Calculated properties

With PBE+D3(BJ), we obtain for the point defect Se_S⁰ in ordered W₀.₅Mo₀.₅S₀.₅Se₁.₅ [P3m1] (24-atom supercell) a mean outward shift of the defect site's first shell of neighbours of 0.027 Å and a largest shift of a host atom of 0.028 Å. Calculations on the point defect V_Hf⁰ in ferroelectric orthorhombic hafnium oxide (24-atom supercell) with DFT (r2SCAN) yield a mean outward shift of the defect site's first shell of neighbours of 0.212 Å and a largest shift of a host atom of 0.759 Å.